{"formula": "HfZrSe4 (hafnium zirconium selenide)", "sg": "#12", "xc": "HSE06", "remark": "doubtful: it includes the strain energy of another functional's geometry", "formation energy [eV/atom]": -1.5}
{"formula": "Ir-Al-Cu compound IrAlCu6", "sg": "#123", "xc": "r²SCAN", "formation energy [eV/atom]": -0.1}
{"formula": "PtRhCuAl3", "sg": "I4/mmm", "xc": "PET-OMAD-S (machine-learned potential)", "remark": "doubtful: it relaxed to a cell whose proportions differ from the given one's by over 8%", "formation energy [eV/atom]": -0.7}
{"formula": "ZnY2GeO6", "sg": "R-3", "xc": "r2SCAN+rVV10", "formation energy [eV/atom]": -2.9}
{"formula": "ZrTiOSe", "sg": "P-6m2", "xc": "LDA", "remark": "doubtful: it includes the strain energy of another functional's geometry", "formation energy [eV/atom]": -1.9}
{"formula": "Nb-Ir-Al compound Nb6IrAl", "sg": "#200", "xc": "PET-OMat-S (machine-learned potential)", "formation energy [eV/atom]": -0.3}
{"formula": "CsScCdBr6 (cesium scandium cadmium bromide)", "sg": "#149", "xc": "HSE06", "formation energy [eV/atom]": -1.7}
{"formula": "Mo2NiSi2", "sg": "P4/mbm", "xc": "r2SCAN-L", "formation energy [eV/atom]": -0.2}
{"formula": "Cs2RbRhF6 (cesium rubidium rhodium fluoride)", "sg": "#148", "xc": "LDA", "remark": "doubtful: it includes the strain energy of another functional's geometry", "formation energy [eV/atom]": -2.6}
{"formula": "Mg5Zn", "sg": "P-6m2", "xc": "optB86b-vdW", "formation energy [eV/atom]": 0.0}
{"formula": "CrSnO4 (chromium tin oxide)", "sg": "#198", "xc": "HSE06", "formation energy [eV/atom]": -1.4}
{"formula": "LaGe2NbO8", "sg": "#82", "xc": "HSE06", "formation energy [eV/atom]": -2.4}
{"formula": "Ta2Ti2GeSi", "sg": "#99", "xc": "SOGGA", "formation energy [eV/atom]": -0.6}
{"formula": "Sc-Cu-Pt-Sn compound ScCuPtSn", "sg": "#216", "xc": "LDA", "formation energy [eV/atom]": -0.7}
{"formula": "SnSi3", "sg": "C2/m", "xc": "r2SCAN+rVV10", "formation energy [eV/atom]": 0.1}
{"formula": "LaSO", "sg": "#139", "xc": "PBEsol", "formation energy [eV/atom]": -2.7}
{"formula": "TiW2MoSi8 (titanium tungsten molybdenum silicide)", "sg": "#47", "xc": "PBEsol", "formation energy [eV/atom]": -0.5}
{"formula": "In3GaN3Sb", "sg": "#25", "xc": "PBEsol", "formation energy [eV/atom]": 0.1}
{"formula": "CdHg5S4Se2", "sg": "P1", "xc": "rVV10", "formation energy [eV/atom]": -0.3}
{"formula": "TiSi2-type titanium digermanide", "xc": "PET-OMat-S (machine-learned potential)", "formation energy [eV/atom]": -0.4}
{"formula": "RuIrGe2 (ruthenium iridium germanide)", "sg": "#26", "xc": "SevenNet-l3i5 (machine-learned potential)", "formation energy [eV/atom]": -0.3}
{"formula": "Li6PN", "sg": "#164", "case": "2 + 2 superlattice", "xc": "HSE06", "formation energy [eV/atom]": -0.5}
{"formula": "Sr2Ir2Zn3Cd", "sg": "Pm", "xc": "r²SCAN", "formation energy [eV/atom]": -0.3}
{"formula": "SnSi2CGe2", "sg": "I-4m2", "xc": "PBEsol", "formation energy [eV/atom]": 0.4}